With rev-vdW-DF2, we obtain for an ordered monolayer of the thiol C6H6S (R-SH → RS* + ½ H2, R = phenyl) on pristine (100) face of TiN (3.74 molecules per nm², 1 per cell) a ⟨N<sub>bonds</sub>⟩ (molecule–surface) of 2 per molecule and a mean S_ads–Ti_surf bond length of 2.64 Å.
With rev-vdW-DF2, we obtain for an ordered monolayer of the phosphonic acid C12H11O3P (R-PO(OH)2 → RPO3H* + ½ H2, R = biphenyl-4-yl) on unmodified copper (111) (3.64 molecules per nm², 1 per cell) a ⟨N<sub>bonds</sub>⟩ (molecule–surface) of 2 per molecule and a mean O_ads–Cu_surf bond length of 2.02 Å.
Calculations on an ordered monolayer of the thiol C2H6S (R-SH → RS* + ½ H2, R = ethyl) on bare Au(111) (4.58 molecules per nm², 1 per cell) with rev-vdW-DF2 (remark: without the metal adatoms that real thiolates bind; without the herringbone reconstruction) yield a ⟨N<sub>bonds</sub>⟩ (molecule–surface) of 2 per molecule and a mean S_ads–Au_surf bond length of 2.47 Å.
With rev-vdW-DF2, we obtain for an ordered monolayer of the alkene C8H8 (Si-H* + R-CH=CH2 → Si-CH2CH2R*, R = phenyl) on Si(100)-(2×1), with one H on each dimer atom (3.38 molecules per nm², 2 per cell) a ⟨N<sub>bonds</sub>⟩ (molecule–surface) of 1 per molecule and a mean C_ads–Si_surf bond length of 1.91 Å.